With transition-state theory on HSE06-D3(BJ)//r2SCAN+rVV10, we obtain for (cyclopentadienyl)tris(dimethylamido)hafnium adsorbed on a full inhibitor layer of benzotriazole (bound by benzotriazole + OH* → C6H4N3* + H2O; 2.1 per nm²), less one molecule per cell, on amorphous SiO2 with 4.1×10¹⁴ OH/cm² (1.45 nm² cell, gas at 10 Pa) (remark: not checked against measurements; one patch of a glass that a learned potential made; the reference layer relaxed to a lower form; the slab has a lower form; with estimated vibrations) a log10 of the equilibrium fractional coverage by the intact molecule at 250 °C, ignoring reactions of -6.4.